First-principles data

At the r2SCAN+rVV10 level, the reaction SiH2Br2(g) → SiH2Br* + Br* (dissociative adsorption) at two bonded surface atoms (bare Si and bare Si) on otherwise hydrogen-terminated Si(110) surface (simulation cell of area 1.25 nm²) shows a ΔE_ZPE for the forward barrier from the adsorbed state of -0.01 eV, a ZPE(TS) − ZPE(separated reactants) of 0.01 eV, a ΔZPE of adsorption prior to reaction of 0.01 eV and a zero-point correction to the reaction energy (from the separated reactants to the product) of 0.04 eV.
At the scalar-relativistic LDA level, a two-atom system of uncharged F and Mg in free space (lowest-lying state found, measured from the free-atom dissociation limit) (remark: not checked against measurements) shows a two-body interaction energy at 0.4 Å separation of 536.1 eV, a two-body interaction energy at 0.45 Å separation of 384.3 eV, a two-body interaction energy at 0.5 Å separation of 282.0 eV, a two-body interaction energy at 0.6 Å separation of 163.2 eV, a two-body interaction energy at 0.7 Å separation of 104.0 eV and a two-body interaction energy at 0.8 Å separation of 70.52 eV.
According to LC-ωPBE-D3(BJ)/SMD//B3LYP-D4, the oxidative attack of H2O2 on the Ge–Si bond of the GeHF2–SiH3 cluster model of SiGe in water (stepwise oxidation mechanism, 3 additional explicit waters, etchant concentration 1 mol/L) (remark: this method missed its lab check) has a free energy of the pre-reaction complex with respect to the isolated reactants at 25 °C of 25.4 kJ mol⁻¹, a ΔG(IM1) vs. separated reactants (bond intact, 25 °C) of 59.1 kJ mol⁻¹, a ΔG of IM2 relative to isolated reactants at 25 °C (bond broken, vacated site empty) of 58.7 kJ mol⁻¹, a Gibbs energy of the third transition state relative to the separated reactants (Ge-O forms, O-O breaks and H transfer, 25 °C) of 126.2 kJ/mol and a product-complex free energy at 25 °C, referenced to the free reactants of -429.9 kJ mol⁻¹.
According to RPBE//rev-vdW-DF2, Ru(CO)5 on the (0001) surface of ruthenium precovered with 10.1 hydrogen atoms per nm² (A = 1.59 nm²) (remark: the same calculation in rev-vdW-DF2 missed its lab check on clean surfaces; a ligand is bound by another atom than usual; an adsorbed state may be short-lived; it may split as it lands; the search may have missed a lower arrangement of the layer) has an adsorption energy E_ads (negative = bound) of -1.49 eV.